Crystal; System; Theory; Remark; Permeation energy barrier ΔE_perm (top of the easiest pathway through the glass, with the free gas as zero) [eV]; Overall diffusion barrier along the optimal minimum-energy path (MEP) through the glass, referenced to the lowest-energy site [eV]; ZPE correction to the permeation barrier [eV]
amorphous ZrSiO4; one N2 molecule, at one cell's bottleneck, in a ring of 2 Zr, 3 Si and 5 O atoms, centred 1.85 Å from the nearest atom of the undisturbed glass, closest contact N to O 2.26 Å; r²SCAN+rVV10; "not checked against measurements; a learned potential made the glass"; 2.73; 2.47; 0.07